DFT results

r²SCAN run on AgCu2TaS4(101) surface in P-42m, half a layer of AgCu termination above S finished: change in distance of the outermost Cu atoms from the slab midplane on relaxation = -0.29 Å, change in distance of the outermost Ag atoms from the slab midplane on relaxation = -1.98 Å
r²SCAN run on SiO2 in P6322, (10-10) surface, ending in half a plane of O over Si2O finished: change in distance of the outermost O atoms from the slab midplane on relaxation = -0.94 Å
r2SCAN+rVV10 run on MoSe2 (molybdenum diselenide) in P-6m2, (0001) surface, Se termination above Mo finished: change in distance of the outermost Se atoms from the slab midplane on relaxation = 0.00 Å
r²SCAN run on Ca2RhNbO6(010) surface in P2_1/c, half a layer of O termination above half a layer of O, Ca, O, RhNb, O, Ca, 2 O, 2 O and Ca finished: change in distance of the outermost O atoms from the slab midplane on relaxation = -0.07 Å
r²SCAN run on tetragonal Mn3Ge(101) surface in I4/mmm, half a layer of Mn termination above Mn and Ge finished: change in distance of the outermost Mn atoms from the slab midplane on relaxation = 0.16 Å
r2SCAN+rVV10 run on C8H6Br2Cl2CuN4(100) surface in P2_1/c, Br termination above Cl finished: change in distance of the outermost Br atoms from the slab midplane on relaxation = 0.06 Å
r²SCAN run on Na4OI2 in I4/mmm, (100) surface, ending in Na4OI2 over Na4OI2 finished: change in distance of the outermost Na atoms from the slab midplane on relaxation = -0.07 Å, change in distance of the outermost O atoms from the slab midplane on relaxation = -0.12 Å, change in distance of the outermost I atoms from the slab midplane on relaxation = 0.09 Å
r²SCAN run on NaLuP2S6 in P-1, (-112) surface, ending in S (out of 3 S) over S, 2 S (out of 3 S) and S finished: change in distance of the outermost S atoms from the slab midplane on relaxation = -0.38 Å